DFT results

PBE gives OsBe3 (space group Pmmn) (no spin) a formation enthalpy of -0.3 eV atom⁻¹. r²SCAN+rVV10 predicts that BiAlTe3 (space group R3m) has a formation enthalpy of -0.3 eV atom⁻¹. r²SCAN+rVV10 predicts that WO₃ (space group I23, #197) has a formation enthalpy of -2.3 eV atom⁻¹. In the lab, WO3 (yellow, P21/c) shows a formation enthalpy of -840 kJ/mol (298 K). r2SCAN predicts that KMnAlAs₂ (space group I4̄m2, #119) has a formation enthalpy of -0.7 eV atom⁻¹.